Computed values

monoclinic Zn$_6$S$_3$TeSe$_2$ (space group No. 5) by PET-OMat-S (machine-learned potential) → shear modulus (Hill average) 28.75 GPa, Young's modulus (Hill average) 74.08 GPa, highest zone-centre vibration of the computed cell 281.4 cm⁻¹, energy of mixing from Zn2STe and Zn2SSe in the P-4m2 structure 4.229 meV/atom, Poisson's ratio (Hill average) 0.288, longitudinal speed of sound in a polycrystal 4.533 km/s
Zn5Se4Te (space group Imm2) by PET-OMAD-S+D3(BJ) (machine-learned potential) → shear modulus (Hill average) 26.26 GPa, Young's modulus (Hill average) 69.35 GPa, Poisson's ratio (Hill average) 0.321, longitudinal speed of sound in a polycrystal 4.196 km/s, transverse speed of sound in a polycrystal 2.156 km/s, elastic Debye temperature 254.1 K
orthorhombic Sr$_6$PtAg (space group No. 38) by PET-OMat-S (machine-learned potential) → shear modulus (Hill average) 8.67 GPa, Young's modulus (Hill average) 22.26 GPa, Poisson's ratio (Hill average) 0.284, longitudinal speed of sound in a polycrystal 2.607 km/s, transverse speed of sound in a polycrystal 1.431 km/s, elastic Debye temperature 138.1 K
monoclinic Mg$_2$SnPb$_3$As$_4$ (space group No. 6) by MACE-MPA-0 (machine-learned potential) → shear modulus (Hill average) 14.87 GPa, Young's modulus (Hill average) 38.59 GPa, highest zone-centre vibration of the computed cell 179.4 cm⁻¹, energy of mixing from MgSn2As2 and MgPb2As2 in the R-3m structure 2.961 meV/atom, Poisson's ratio (Hill average) 0.297, longitudinal speed of sound in a polycrystal 2.754 km/s
rhombohedral LuScN$_2$ (space group No. 160) by PET-MAD-S 1.6 (machine-learned potential) → shear modulus (Hill average) 158.1 GPa, Young's modulus (Hill average) 366.9 GPa, elastic constant C11 386.6 GPa, elastic constant C12 75.45 GPa, elastic constant C13 75.11 GPa, elastic constant C33 397.7 GPa
CaCoCu2 (space group R3m) by PET-OMat-S (machine-learned potential) → shear modulus (Hill average) 30.21 GPa, Young's modulus (Hill average) 78.30 GPa, elastic constant C11 160.4 GPa, elastic constant C12 57.04 GPa, elastic constant C13 21.32 GPa, elastic constant C33 90.85 GPa
La3P2S (space group Immm) by MACE-MPA-0 (machine-learned potential) → shear modulus (Hill average) 44.95 GPa, Young's modulus (Hill average) 112.5 GPa, Poisson's ratio (Hill average) 0.251, longitudinal speed of sound in a polycrystal 5.082 km/s, transverse speed of sound in a polycrystal 2.930 km/s, elastic Debye temperature 322.9 K
monoclinic SrZnPtO4 (space group P2/m, No. 10) by HSE06 hybrid DFT → shear modulus (Hill average) 51.66 GPa, Young's modulus (Hill average) 134.9 GPa, highest zone-centre vibration of the computed cell 581.0 cm⁻¹, energy of mixing from Zn2PtO4 and Sr2PtO4 in the Cmmm structure -29.74 meV/atom, Poisson's ratio (Hill average) 0.305, longitudinal speed of sound in a polycrystal 5.091 km/s